r2SCAN+rVV10 run on Si22C22O33H66 supercell representing low-k OSG (SiCOH) with one terminal methyl per Si, reaction Si-O + NH3 → Si-NH2 + H-O of one molecule with one Si-O bond, at one 1.63 Å bond picked for a low transition state, with the attacked Si bonded to 3 O and 1 C, and the leaving O to 2 Si at an angle of 140° to the bond, in the product (remark: the glass is a bond-switching model) finished: distance of the departing oxygen atom from the attacked silicon atom = 3.41 Å, interatomic distance from the attacked Si center to the N of the reacting molecule = 1.72 Å, distance between the N of the molecule and the transferred H = 1.82 Å, separation between the departing oxygen and the hydrogen being transferred = 0.99 Å
r2SCAN+rVV10 run on SiO2 glass, reaction Si-O + H2 → Si-H + H-O of one molecule with one Si-O bond, at one 1.65 Å bond picked for a low transition state, with the attacked Si bonded to 4 O, and the leaving O to 2 Si at an angle of 157° to the bond, in the product (remark: a learned potential made the glass) finished: distance of the departing oxygen atom from the attacked silicon atom = 2.97 Å, Si(attacked)–H(attacking, from the molecule) distance = 1.46 Å, distance between the molecule's attacking and transferred hydrogen atoms = 2.21 Å, separation between the departing oxygen and the hydrogen being transferred = 0.98 Å
r2SCAN+rVV10 run on Si2N2O glass, reaction Si-O + HF → Si-F + H-O of one molecule with one Si-O bond, at one 1.64 Å bond picked as typical, with the attacked Si bonded to 1 O and 3 N, and the leaving O to 2 Si at an angle of 122° to the bond, in the product (remark: a learned potential made the glass; other bonds change too; the attacked bond doesn't fully break) finished: distance of the departing oxygen atom from the attacked silicon atom = 1.90 Å, interatomic distance from the attacked Si center to the F of the reacting molecule = 1.80 Å, distance between the F of the molecule and the transferred H = 3.18 Å, separation between the departing oxygen and the hydrogen being transferred = 1.00 Å
r2SCAN+rVV10 run on PSG with a 1:8 P:Si atomic ratio (modeled as Si32P4O74), reaction Si-O + H2 → Si-H + H-O of one molecule with one Si-O bond, at one 1.62 Å bond picked as typical, with the attacked Si bonded to 4 O, and the leaving O to 2 Si at an angle of 148° to the bond, in the product (remark: the glass is a bond-switching model) finished: distance of the departing oxygen atom from the attacked silicon atom = 2.79 Å, Si(attacked)–H(attacking, from the molecule) distance = 1.45 Å, distance between the molecule's attacking and transferred hydrogen atoms = 2.95 Å, separation between the departing oxygen and the hydrogen being transferred = 0.97 Å
r2SCAN+rVV10 run on a-SiO2 (1 OH per 6 Si, Si36O75H6 supercell), reaction Si-OH + H2 → Si-H + H2O of one molecule with one Si-OH bond, at one 1.62 Å bond picked for a low transition state, with the attacked Si bonded to 4 O, and the leaving O to 1 H and 1 Si at an angle of 118° to the bond, with the molecule beside it, before it reacts (remark: the glass is a bond-switching model) finished: distance of the departing oxygen atom from the attacked silicon atom = 1.62 Å, Si(attacked)–H(attacking, from the molecule) distance = 3.43 Å, distance between the molecule's attacking and transferred hydrogen atoms = 0.74 Å, separation between the departing oxygen and the hydrogen being transferred = 2.85 Å
r2SCAN+rVV10 run on CaMgSi2O6 glass, reaction Si-O + H2O → Si-OH + H-O of one molecule with one Si-O bond, at one 1.7 Å bond picked for a low transition state, with the attacked Si bonded to 5 O, and the leaving O to 2 Si at an angle of 126° to the bond, with the molecule beside it, before it reacts (remark: a learned potential made the glass; other bonds change too) finished: distance of the departing oxygen atom from the attacked silicon atom = 1.74 Å, interatomic distance from the attacked Si center to the O of the reacting molecule = 3.13 Å, distance between the O of the molecule and the transferred H = 1.03 Å, separation between the departing oxygen and the hydrogen being transferred = 1.39 Å
r2SCAN+rVV10 run on Si42C10O64 model of amorphous silicon oxycarbide containing 9 at.% carbon and no hydrogen, reaction Si-O + H2 → Si-H + H-O of one molecule with one Si-O bond, at one 1.63 Å bond picked as typical, with the attacked Si bonded to 4 O, and the leaving O to 2 Si at an angle of 134° to the bond, with the molecule beside it, before it reacts (remark: the glass is a bond-switching model) finished: distance of the departing oxygen atom from the attacked silicon atom = 1.63 Å, Si(attacked)–H(attacking, from the molecule) distance = 2.96 Å, distance between the molecule's attacking and transferred hydrogen atoms = 0.74 Å, separation between the departing oxygen and the hydrogen being transferred = 2.39 Å
r2SCAN+rVV10 run on amorphous SiOCN network in which 11% of the atoms are hydrogen (simulation cell Si40O40N18C10H14), reaction Si-O + HF → Si-F + H-O of one molecule with one Si-O bond, at one 1.65 Å bond picked for a low transition state, with the attacked Si bonded to 1 O, 2 N and 1 C, and the leaving O to 2 Si at an angle of 121° to the bond, in the product (remark: the glass is a bond-switching model) finished: distance of the departing oxygen atom from the attacked silicon atom = 3.69 Å, interatomic distance from the attacked Si center to the F of the reacting molecule = 1.61 Å, distance between the F of the molecule and the transferred H = 1.83 Å, separation between the departing oxygen and the hydrogen being transferred = 0.96 Å